{"compound": "alpha-aluminum trifluoride", "space_group": "R-3c, #167", "system": "As replacing Al", "method": "r²SCAN", "nearest-neighbor As-F distance (charge state +2) [Å]": 1.73, "arsenic displacement from the lattice site in the +2 charge state [Å]": 0.00, "nearest-neighbor As-F distance (charge state 0) [Å]": 2.01, "arsenic displacement from the lattice site in the 0 charge state [Å]": 0.01, "nearest-neighbor As-F distance (charge state -1) [Å]": 2.05, "arsenic displacement from the lattice site in the -1 charge state [Å]": 0.02}